Task: estimate the r²SCAN+rVV10 result for a shorted capacitor of tetragonal (P4mm) PbTiO3 (001) between V(001) electrodes (16 cation planes thick, ending in TiO2 below and PbO above, bcc V strained to fit the film, abrupt single-domain model) (remark: not checked against measurements; the electrode is strained by up to 7.9%; carriers spilled into the film in r2SCAN+rVV10, so barriers and fields reflect a pinned band edge, not the interface).
Answer: voltage on the top electrode that makes both polarities equally stable (to first order) 0.02 V